HfCr in P-6m2 / LDA / net spin moment 0.98 Bohr magnetons per atom
Zn$_{2}$SiGeP$_{4}$ in Pc / MACE-MPA-0 (machine-learned potential) / minimum optical phonon frequency ω$_{min}$ at the Γ point (imaginary modes negative) 77.95 cm-1
half-Heusler TiCoSb in F-43m, +1.2% uniaxial strain along [110] / LDA / calculated direct band gap 1.806 eV
zinc-blende ZnS in F$\bar{4}$3m / r2SCANh / calculated direct band gap 3.496 eV; vs experimental value: band gap 3.7 eV (zinc blende)
Zn$_{2}$SeTe in P3m1, at p = 6 GPa / PBEsol / average volume per atom 23.0 Å^3/atom
O1-NiO$_{2}$ in P$\bar{3}$m1 / PBE+D3(BJ) (remark: without LO-TO splitting) / top zone-centre optical mode 631 cm-1
BaNCSCl in P2$_{1}$/m, uniaxially strained by +3% along [010], zero transverse strain / PBE / minimum optical phonon frequency ω$_{min}$ at the Γ point (imaginary modes negative) 54.03 cm-1 / average high-frequency dielectric constant 3.247 / n$_{∞}$ (orientational average) 1.802
NbW$_{2}$S$_{6}$ in P$\bar{3}$m1, at p = 3 GPa / vdW-DF-cx / near-Fermi-level density of states (DOS, window half-width ≈ 0.2 eV) 0.446 states/eV per atom